Within AM05, B2 C2 Cd3 Sn3 (space group P-6m2) (remark: doubtful) is found to have an average DOS within approximately ±0.2 eV of the Fermi level of 0.235 states/eV per atom. Ir1 Pt3 Si4 (space group Pm) (biaxially strained by +1.2% in the (010) plane) was studied in SCAN, where its average DOS within approximately ±0.2 eV of the Fermi level equals 0.227 states/eV per atom. Ag1 Al1 Cu2 (space group R-3m) (under an applied pressure of 4.5 GPa) was studied in DFT (PBEsol), where its average DOS within approximately ±0.2 eV of the Fermi level equals 0.258 states/eV per atom. Ir5 Ru1 (space group C2/m) (-3.6% axial strain along [001] at fixed cross-section) was studied in r2SCAN meta-GGA, where its average DOS within approximately ±0.2 eV of the Fermi level equals 0.767 states/eV per atom, its E_strain equals 45.60 meV per atom and its longitudinal stress in uniaxial tension (+) or compression (−) equals -30.58 GPa.